{"formula": "Ca2Cu", "sg": "I4/mmm", "xc": "PBEsol", "average volume per atom [Å3/atom]": 27.2}
{"formula": "orthorhombic SnZn3SSe3", "sg": "Pmm2, #25", "xc": "PBEsol", "softest optical mode frequency at q = 0 (negative if unstable) [cm^-1]": 11.34}
{"formula": "tetragonal ScCoAl5", "sg": "P4/mmm, #123", "xc": "r2SCAN+rVV10", "density of states N(E) averaged over approximately EF ± 0.2 eV [states/eV per atom]": 0.297}
{"formula": "tetragonal Mg2ZnO3", "sg": "I4/mmm, #139", "case": "+2.4% uniaxial strain along [110], other dimensions held", "xc": "PBEsol", "total energy per atom referenced to zero strain [meV atom⁻¹]": 4.043, "uniaxial stress (tension positive) [GPa]": 5.798}
{"formula": "CaZnOSe", "sg": "P63mc", "case": "on the lattice of CaZnOS", "xc": "SCAN", "computed minimum direct band gap [eV]": 2.841}
{"formula": "monoclinic Ga2InNSb2", "sg": "Cm, #8", "xc": "r2SCAN", "unit cell dimension a [Å]": 7.011, "cell parameter along the b axis [Å]": 12.09, "length of lattice vector c [Å]": 4.093, "ρ_calc [g/cc]": 6.032, "⟨dNN⟩ [Å]": 2.233, "mean nearest-neighbour (NN) distance of antimony for a coordination number of 4 [Å]": 2.691}
{"formula": "hexagonal HfTa5N6", "sg": "P-6m2, #187", "xc": "PBEsol", "density of states N(E) averaged over approximately EF ± 0.4 eV [states/eV per atom]": 0.210}
{"formula": "orthorhombic MgCdInBi", "sg": "Pmmm, #47", "case": "-1.6% uniaxial strain along [001]", "xc": "LDA", "average volume per atom [Å3/atom]": 23.9}
{"formula": "CsCl-type RhAl", "case": "-2% biaxial strain in the (111) plane", "xc": "HSE06", "computed band gap [eV]": 0.00}
{"formula": "orthorhombic BaHfS3", "sg": "Cmmm, #65", "xc": "PBEsol", "remark": "doubtful", "⟨ε∞⟩": 9.223, "n_avg (long-wavelength limit, mean over directions)": 3.037}
{"formula": "orthorhombic InGaAlP3", "sg": "Cmc21, #36", "xc": "r2SCAN", "average volume per atom [Å3/atom]": 22.1}
{"formula": "monoclinic Mg3ZnSi2O8", "sg": "Cm, #8", "case": "+1% uniaxial strain along [001]", "xc": "PBEsol", "softest optical mode frequency at q = 0 (negative if unstable) [cm^-1]": 72.71}
{"formula": "rhombohedral LiGeP", "sg": "R3m, #160", "xc": "PBEsol", "remark": "doubtful: the gap is so narrow that the bands may be inverted", "hole eff. mass (directional harmonic avg.) [m_0]": 0.436}
{"formula": "rhombohedral Cd3ZnSeTe3", "sg": "R3m, #160", "xc": "HSE06", "softest optical mode frequency at q = 0 (negative if unstable) [cm^-1]": 26.43}
{"formula": "tetragonal MgCd5Zn4Sn2", "sg": "I4/mmm, #139", "xc": "HISS", "density of states N(E) averaged over approximately EF ± 0.4 eV [states/eV per atom]": 0.291}
{"formula": "InSn", "sg": "P4/mmm", "case": "at 4 GPa", "xc": "PBEsol+D3(BJ)-ATM", "density of states N(E) averaged over approximately EF ± 0.2 eV [states/eV per atom]": 0.465, "mean magnitude of the group velocity on the Fermi surface [10⁵ m/s]": 12.70}
{"formula": "TaNbRu3", "sg": "Cmcm", "xc": "LDA", "average volume per atom [Å3/atom]": 15.1}
{"formula": "orthorhombic FeAl", "sg": "Imma, #74", "case": "at 2 GPa", "xc": "PET-OMat-S (machine-learned potential)", "remark": "doubtful: it relaxed to a cell whose proportions differ from the given one's by over 8%", "softest optical mode frequency at q = 0 (negative if unstable) [cm^-1]": 160.2}
{"formula": "orthorhombic TiSiC2", "sg": "Pmn21, #31", "xc": "PET-MAD-S 1.6 (machine-learned potential)", "formation energy per atom [eV per atom]": -0.25}
{"formula": "tetragonal Sn2PbSi5", "sg": "P-42m, #111", "case": "on the lattice of Sn2GeSi5", "xc": "PBEsol", "remark": "without LO-TO splitting", "highest optical phonon frequency at Γ [cm^-1]": 470}
{"formula": "cubic K2HfWO6", "sg": "Fm-3m, #225", "xc": "r2SCAN", "remark": "doubtful", "hole eff. mass (directional harmonic avg.) [m_0]": 1.585}
{"formula": "rhombohedral Ga5As2Sb3", "sg": "R3m, #160", "xc": "MACE-MPA-0 (machine-learned potential)", "average volume per atom [Å3/atom]": 27.4}
{"formula": "orthorhombic VFeIrPt", "sg": "Pmmm, #47", "xc": "vdW-DF2", "remark": "doubtful", "softest optical mode frequency at q = 0 (negative if unstable) [cm^-1]": 69.51}
{"formula": "trigonal MgCd2Sb2", "sg": "P-3m1, #164", "case": "on the lattice of MgCd2As2", "xc": "sX-LDA", "computed band gap [eV]": 0.00}
{"formula": "rhombohedral Cs3PS3", "sg": "R3m, #160", "case": "-1.5% uniaxial strain along [1-100]", "xc": "HSE06", "computed band gap [eV]": 3.30}
{"formula": "tetragonal Cu2CdSiS4", "sg": "I-42m, #121", "xc": "r2SCAN", "C33 [GPa]": 100.2, "C44 [GPa]": 42.05, "ν (Hill average)": 0.329, "longitudinal sound velocity vl (polycrystalline) [km/s]": 5.365, "S-wave velocity of the polycrystalline material [km/s]": 2.707, "Debye temperature from elastic constants [K]": 338.1}
{"formula": "Pt5Si", "sg": "P-1", "xc": "HSE06", "average volume per atom [Å3/atom]": 15.0}
{"formula": "Sr4AsBiO", "sg": "I4mm", "xc": "PBEsol", "GH [GPa]": 28.33, "polycrystalline Young's modulus (Hill) [GPa]": 69.67, "C11 [GPa]": 87.24, "C12 [GPa]": 25.65, "C13 [GPa]": 22.28}
{"formula": "monoclinic Ba2HgAsSb", "sg": "P21/m, #11", "xc": "vdW-DF3-opt2", "remark": "doubtful: it includes the strain energy of another functional's geometry", "formation energy per atom [eV per atom]": -0.87}
{"formula": "Sn2Si3", "sg": "R-3m", "xc": "LDA", "remark": "doubtful: the gap is so narrow that the bands may be crossed or inverted", "computed minimum direct band gap [eV]": 0.043}
{"formula": "trigonal GeGaSbSe", "sg": "P3m1, #156", "xc": "LDA", "bulk elastic modulus [GPa]": 34}
{"formula": "rhombohedral MgCdZn3S5", "sg": "R3m, #160", "case": "+1% uniaxial strain along [1-100]", "xc": "r2SCAN", "softest optical mode frequency at q = 0 (negative if unstable) [cm^-1]": 35.89}